First-principles data

* Mg3CdTe4 (No. 215), substitutional Re on the Cd site, alloy with an ordered atomic arrangement: DFT-HSE06 Re–Te nearest-neighbour bond length for charge 0 2.77 Å, rhenium displacement from the lattice site in the 0 charge state 0.00 Å